Simulation summary

PBEsol+D3 predicts that In2AlN3 (indium aluminum nitride) (space group P3m1) has a calculated bandgap energy of 0.39 eV.

GGA-PBE predicts that wurtzite magnesium telluride (space group P63mc) has a calculated bandgap energy of 2.37 eV. Experimentally, it has a band gap of 3.49 eV (β, wurtzite, direct).

GGA-PBE predicts that ordered Ta0.5Nb0.5N (space group C2) (+0.5% biaxial strain in the (010) plane) has a calculated bandgap energy of 0.00 eV.

GGA-PBEsol predicts that calcite-type gallium orthoborate (-1.5% uniaxial strain along [1-100], other dimensions held) has a calculated bandgap energy of 4.34 eV.

HSEsol predicts that HfWO5 (hafnium tungsten oxide) (space group Pmc21) has a calculated bandgap energy of 3.40 eV.

PBE+rVV10L predicts that a sheet of BiSbTe3 has a calculated bandgap energy of 0.74 eV.

HSE predicts that ordered Sn0.5Si0.5O2 (space group Cc) has a calculated bandgap energy of 4.57 eV.

GW (G0W0@PBE) predicts that rhombohedral perovskite cesium tribromogermanate (on the lattice of CsGeCl3) has a calculated bandgap energy of 1.38 eV.

LDA predicts that W4S3Se5 (space group Cm) (+1.5% biaxial strain in the (100) plane) has a calculated bandgap energy of 0.76 eV.

r²SCAN predicts that LuGdO3 (lutetium gadolinium oxide) (space group P3m1) has a calculated bandgap energy of 4.50 eV.

GGA-PBEsol predicts that zinc-blende GaAs (space group F-43m) has a calculated bandgap energy of 0.38 eV. Experiment gives it a band gap of 1.42 eV (sphalerite, 298 K).

revTPSS predicts that LaGa2 intermetallic (space group P6/mmm) has a calculated bandgap energy of 0.00 eV. Experiment gives it a band gap of 0 eV (a metal, no gap).

HSE06@PBE predicts that 3C-germanium carbide has a calculated bandgap energy of 2.41 eV.

HSE06+D3(BJ)-ATM gives ordered ScIn0.5Ga0.5O3 (space group R3) (-2% biaxial strain in the (11-20) plane) a calculated bandgap energy of 5.50 eV.

GGA-PBEsol gives NbWTe4 (niobium tungsten telluride) (space group P-6m2) (-3% biaxial strain in the (0001) plane) a calculated bandgap energy of 0.00 eV.

HSE predicts that GeO2 (germanium(IV) oxide) (space group P6422) (on the lattice of TiO2) has a calculated bandgap energy of 3.26 eV. In the lab, unstrained GeO2 (rutile, P42/mnm) shows a band gap of 4.6 eV.